{"compound": "zincblende magnesium telluride", "observed": "band gap 3.4 eV (zincblende, direct, low temperature)", "method": "PBE+D3(BJ)", "calculated VBM–CBM gap [eV]": 2.25}
{"compound": "PtRu3", "space_group": "R-3m", "system": "-4.5% uniaxial strain along [1-100]", "method": "MACE-MPA-0 (machine-learned potential)", "ΔE vs. the undeformed cell [meV per atom]": 45.80, "uniaxial stress σ (positive in tension) [GPa]": -22.37}